Simulation summary

Crystal; Space group; System; Method; Remark; Result
tetragonal FePt2Ni; P4mm, no. 99; zinc incorporated on the iron sublattice, sublattice concentration 1/8; optPBE-vdW; -; "density of states within about 0.4 eV of the Fermi level 1.161 states/eV per atom; spin polarisation near the Fermi level -31.77 %; net spin moment of the cell 28.65 μB; largest spin moment on one atom 2.888 μB"
Ti3Ru8Al5; I4mm; Ge substituting for Al (site 1 of 5), 1 in 10; r2SCAN+D3(BJ); -; density of states within about 0.4 eV of the Fermi level 0.597 states/eV per atom
tetragonal Nb4NiAs; P4/mcc, no. 124; zirconium incorporated on the niobium sublattice, sublattice concentration 1/16; HSE; -; density of states within about 0.4 eV of the Fermi level 0.583 states/eV per atom
rhombohedral In6Se7S; R3m, no. 160; large pair separation; HSE06+D3(BJ); -; density of states within about 0.4 eV of the Fermi level 0.150 states/eV per atom
orthorhombic SrCd6Zn2Ag2; Amm2, no. 38; -; HSE; -; density of states within about 0.4 eV of the Fermi level 0.347 states/eV per atom
hexagonal IrAl3; P63/mmc, no. 194; tin incorporated on the iridium sublattice, with 12.5% tin; GGA-PBEsol; -; density of states within about 0.4 eV of the Fermi level 0.267 states/eV per atom
tetragonal Ca3Pt4Ga4; I-42m, no. 121; -; GGA-PBEsol; -; density of states within about 0.4 eV of the Fermi level 0.338 states/eV per atom
cubic Ti3Sb; Pm-3n, no. 223; tin incorporated on the antimony sublattice, sublattice concentration 1/8; GGA-PBEsol; -; density of states within about 0.4 eV of the Fermi level 1.476 states/eV per atom
tetragonal Mg2Rh4SnGe; P4/mmm, no. 123; neutral germanium antisite on the magnesium site (14-fold site), simulation box of 32 atoms; AM05; -; density of states within about 0.4 eV of the Fermi level 0.506 states/eV per atom
orthorhombic W2MoVS8; Imm2, no. 44; neutral sulfur vacancy defect (site 4 of 4), simulation box of 24 atoms; N12; -; "density of states within about 0.4 eV of the Fermi level 0.298 states/eV per atom; spin polarisation near the Fermi level -1.37 %; net spin moment of the cell 0.499 μB; largest spin moment on one atom 0.228 μB"
tetragonal RuCu4Al10; I4/mmm, no. 139; -; GGA-PBEsol; -; density of states within about 0.4 eV of the Fermi level 0.368 states/eV per atom
orthorhombic Zr3NbC4; Cmmm, no. 65; neutral hydrogen interstitial, simulation box of 32 atoms; r2SCAN+SOC; -; density of states within about 0.4 eV of the Fermi level 0.235 states/eV per atom
LaAgCuGe2; I-4m2; neutral La interstitial, 25-atom cell; HISS; -; density of states within about 0.4 eV of the Fermi level 0.224 states/eV per atom
monoclinic Zr7C2N5; C2/m, no. 12; neutral zirconium vacancy defect (site 3 of 4), simulation box of 42 atoms; r²SCAN; -; density of states within about 0.4 eV of the Fermi level 0.225 states/eV per atom
trigonal HfPdNiAl; P-3m1, no. 164; neutral palladium antisite on the hafnium site, simulation box of 32 atoms; r²SCAN; -; density of states within about 0.4 eV of the Fermi level 0.511 states/eV per atom
trigonal Ta2Mo; P-3m1, no. 164; -; HSE; -; density of states within about 0.4 eV of the Fermi level 0.816 states/eV per atom
rhombohedral Ag2NiO2; R-3m, no. 166; -; DFT-LDA; -; "density of states within about 0.4 eV of the Fermi level 0.555 states/eV per atom; largest spin moment on one atom 0.207 μB"
monoclinic Ca2Pd3Sb2; C2/m, no. 12; neutral antimony antisite on the calcium site, simulation box of 28 atoms; AM05; -; density of states within about 0.4 eV of the Fermi level 0.404 states/eV per atom
hexagonal Nb2Mn3Pd; P63/mmc, no. 194; silver incorporated on the palladium sublattice, sublattice concentration 1/6; DFT-LDA; doubtful: the average over energy may be far from the value at the Fermi level itself, and can even change the other way; density of states within about 0.4 eV of the Fermi level 1.010 states/eV per atom
CeNiSb2; P4/nmm; -; AM05; -; density of states within about 0.4 eV of the Fermi level 2.611 states/eV per atom
monoclinic MnFe3Ni4; P2/m, no. 10; -; r²SCAN; -; "density of states within about 0.4 eV of the Fermi level 0.598 states/eV per atom; spin polarisation near the Fermi level -52.43 %; largest spin moment on one atom 3.639 μB"
monoclinic Mg2Pd5Au5; C2/m, no. 12; -; r²SCAN; -; density of states within about 0.4 eV of the Fermi level 0.347 states/eV per atom
TaWSi4; C2/m; neutral Si vacancy (next to 5 Si, 2 Ta and 3 W), 36-atom cell; HSE; -; density of states within about 0.4 eV of the Fermi level 0.258 states/eV per atom
orthorhombic In4GeS3; Pmmn, no. 59; gold incorporated on the germanium sublattice, sublattice concentration 1/4; GGA-PBEsol; -; density of states within about 0.4 eV of the Fermi level 0.196 states/eV per atom